{"formula": "cobalt germanide (Co5Ge)", "sg": "No. 65", "xc": "r2SCAN", "DOS within ~0.4 eV of EF [states/eV per atom]": 0.699, "spin polarization near EF [%]": -54.13, "largest on-site spin moment [μB]": 1.812}
{"formula": "Cm3CdO4", "sg": "No. 166", "case": "neutral Cm dopant on a Cd site, 32 atoms/cell", "xc": "PBEsol+U", "remark": "doubtful", "DOS within ~0.4 eV of EF [states/eV per atom]": 0.268, "spin polarization near EF [%]": -1.72}
{"formula": "Ba2ZrFeO6", "sg": "I4/mmm", "case": "neutral Ba vacancy, 30-atom cell, from the pure elements", "xc": "PBEsol", "energy of formation [eV]": 7.00}
{"formula": "Cr3MnGa2 intermetallic", "sg": "No. 99", "case": "Ge dopant on a Ga site (next to 6 Cr, 4 Ga and 4 Mn), on 1 of 8 sublattice sites", "xc": "PET-MAD-S 1.6 (machine-learned potential)", "ΔE_sub [eV]": 0.32}
{"formula": "copper antimonide (Cu8Sb)", "sg": "No. 139", "xc": "r2SCAN", "formation energy [eV/atom]": 0.06}
{"formula": "copper zinc tin selenide (Cu2ZnSnSe4)", "sg": "No. 121", "case": "Ir dopant on a Cu site, on 1 of 8 sublattice sites", "xc": "r2SCAN+D3(BJ)-ATM", "remark": "doubtful: it includes the strain energy of another functional's geometry", "ΔE_sub [eV]": 2.54}
{"formula": "VPtSSe3", "sg": "No. 8", "case": "two-dimensional (2D) nanosheet, 1-layer", "xc": "HSE12s", "largest on-site spin moment [μB]": 1.362}
{"formula": "CaMg2PBi", "sg": "No. 156", "case": "Ag dopant on a Mg site (4-fold site), on 1 of 18 sublattice sites", "xc": "HSE06", "calculated largest eigenvalue gap in the neighborhood of the Fermi level [eV]": 0.975, "calculated HOMO-LUMO gap [eV]": 0.000}
{"formula": "hafnium germanide (Hf3Ge2)", "sg": "No. 127", "case": "Pd dopant on a Ge site, on 1 of 12 sublattice sites", "xc": "PET-OMat-S (machine-learned potential)", "ΔE_sub [eV]": 0.86}
{"formula": "Ga6Te3Se2S", "sg": "No. 8", "case": "neutral antisite S on the Se sublattice (site 1 of 2), 36-atom cell, chemical potentials of the pure elements", "xc": "rVV10", "energy of formation [eV]": -0.33}
{"formula": "scandium hafnium phosphide (ScHfP2)", "sg": "No. 141", "case": "Y dopant on a Hf site, on 1 of 8 sublattice sites", "xc": "r2SCAN", "unit-cell parameter a [angstrom]": 5.285, "c-axis lattice parameter [angstrom]": 10.60, "mean dopant–neighbour distance over the 6 closest atoms [angstrom]": 2.715, "per-atom volume change ΔV/V0 [%]": 1.712}
{"formula": "HfSn3S4Se4", "sg": "No. 8", "case": "two-dimensional (2D) nanosheet, 1-layer", "xc": "r2SCAN+D3(BJ)", "formation energy [eV/atom]": -0.70}
{"formula": "Ta3AlC2 MAX phase", "case": "Bi dopant on an Al site, on 1 of 8 sublattice sites", "xc": "r2SCAN", "DOS within ~0.4 eV of EF [states/eV per atom]": 0.249}
{"formula": "Mo2Si", "sg": "I4/mcm", "xc": "r2SCAN", "unit-cell parameter a [angstrom]": 5.931, "c-axis lattice parameter [angstrom]": 4.921}
{"formula": "ZnSnBi2", "sg": "I-42d", "case": "Pb substituting for Sn, 1 in 8", "xc": "PBEsol", "ΔE_sub [eV]": 0.33}
{"formula": "Hf2ZrRu3Co3Al3", "sg": "No. 44", "xc": "PET-OMat-S (machine-learned potential)", "S-wave velocity of the polycrystalline material [km s⁻¹]": 3.091, "Debye characteristic temperature from elastic data [K]": 420.0}
{"formula": "tungsten cobalt germanide (WCoGe)", "sg": "No. 189", "xc": "HSE06", "magnetization M [μ_B/atom]": 0.51}
{"formula": "MgLaCu2 intermetallic", "case": "thin film exposing the (10-10) face, ca. 8 Å thick, outermost copper exchanged for silver", "xc": "PBEsol", "WF [eV]": 3.37}
{"formula": "Ni4GeSi3", "sg": "No. 31", "case": "(1 0 0) facet, thickness t = 8.3 Å", "xc": "HISS", "remark": "doubtful: it includes the strain energy of another functional's geometry", "γ_surf [J m⁻²]": 1.97}
{"formula": "cesium potassium sodium telluride (CsKNa2Te2)", "sg": "No. 164", "case": "(10-10) facet, thickness t = 13.9 Å", "xc": "HSE06", "electron affinity (EA) [eV]": 2.48}
{"formula": "Ti4VPd3", "sg": "P4/mmm", "xc": "PBEsol", "single-crystal elastic constant C33 [GPa]": 193.3, "single-crystal elastic constant C44 [GPa]": 86.74, "Voigt-Reuss-Hill Poisson ratio ν_VRH": 0.374, "polycrystalline P-wave velocity [km s⁻¹]": 5.418, "S-wave velocity of the polycrystalline material [km s⁻¹]": 2.433, "Debye characteristic temperature from elastic data [K]": 331.5}
{"formula": "CrZn6", "sg": "I4/mmm", "case": "Al substituting for Zn (site 1 of 2), 1 in 24", "xc": "r2SCAN", "DOS within ~0.4 eV of EF [states/eV per atom]": 0.325, "spin polarization near EF [%]": -3.89, "net magnetic moment of the simulation cell (spin only) [μB]": 0.427, "largest on-site spin moment [μB]": 2.932}
{"formula": "Cs3RbCd2Sn2Te8", "sg": "No. 16", "xc": "optB86b-vdW", "remark": "doubtful: it includes the strain energy of another functional's geometry", "alloy formation enthalpy from the I-42m parent compounds Rb2CdSnTe4 and Cs2CdSnTe4 [meV/atom]": 1.829}
{"formula": "tantalum niobium phosphide (TaNb3P8)", "sg": "No. 1", "xc": "r2SCAN", "ρ [g cm⁻³]": 6.112, "mean nearest-neighbour distance [angstrom]": 2.456, "unit-cell parameter a [angstrom]": 4.726, "cell parameter along the b axis [angstrom]": 6.585, "c-axis lattice parameter [angstrom]": 6.833, "average distance from Nb to its 11 nearest neighbors [angstrom]": 2.761}
{"formula": "Hf3PdNi2Al3 intermetallic", "sg": "No. 189", "xc": "r2SCAN", "V/N [Å^3/atom]": 16.1}
{"formula": "scandium gallium aluminum nitride (Sc2GaAl2N5)", "sg": "No. 160", "case": "neutral Sc vacancy (site 2 of 2), 40-atom cell, chemical potentials of the pure elements", "xc": "r2SCAN+D3(BJ)", "energy of formation [eV]": 9.45}
{"formula": "potassium technetium oxide (KTcO3)", "sg": "No. 11", "case": "(0 0 1) facet, thickness t = 6.5 Å", "xc": "PBEsol", "IP [eV]": 3.53}
{"formula": "gallium aluminum sulfide (GaAlS3)", "sg": "No. 1", "case": "neutral Al self-interstitial, 30-atom cell, chemical potentials of the pure elements", "xc": "r2SCAN", "energy of formation [eV]": 1.15}
{"formula": "nickel gold tin antimonide (NiAuSnSb)", "sg": "No. 156", "case": "(11-20) facet, thickness t = 4.1 Å", "xc": "PBEsol+DMFT", "maximum PM-phase persistent d-shell moment [μB]": 0.063, "maximum instantaneous local moment of a d shell [μB]": 0.967, "mass enhancement factor": 1.139}
{"formula": "Ni3Pb intermetallic", "sg": "No. 221", "xc": "HSE12", "remark": "doubtful: the average over energy may be far from the value at the Fermi level itself, and can even change the other way", "DOS within ~0.4 eV of EF [states/eV per atom]": 0.438}
{"formula": "La3CuSiS7", "sg": "No. 173", "case": "In dopant on a Si site, on 1 of 4 sublattice sites", "xc": "r2SCAN+D3(BJ)-ATM", "ΔE_sub [eV]": 1.82}
{"formula": "Co2TeO3Cl2", "sg": "No. 11", "case": "two-dimensional (2D) nanosheet, number of layers: 2", "xc": "r2SCAN+rVV10", "magnetization M [μ_B/atom]": 0.75}